DFT results

| formula | method | net atoms-in-molecules (AIM) charge of the adsorbate [e] | work function change upon adsorption at one adsorbate per 1.35 nm² [eV] | largest harmonic frequency of the adsorbed species [cm^-1] |
|---|---|---|---|---|
| c-C(CH2CH3)CH2CH2CH2CH2CH2/Ru(10-15) | rev-vdW-DF2 | -0.10 | -0.79 | 3011 |